Q: What does r²SCAN give for the (114) surface of W3V (Immm)?
A: The surface energy σ is 3.76 J/m².

Q: What does r²SCAN give for NdK2P5O15 (Cc)?
A: The volume per atom is 14.1 Å³/atom.

Q: What does r²SCAN+rVV10 give for chalcopyrite ZnGeAs2 (I-42d)?
A: The formation energy from the elements is -0.22 eV/atom.
Experiment gives it a formation enthalpy of -73.2 kJ/mol.

Q: What does r²SCAN give for the (10-11) surface of ScSbO3 (R3m)?
A: The surface energy σ is 0.70 J/m².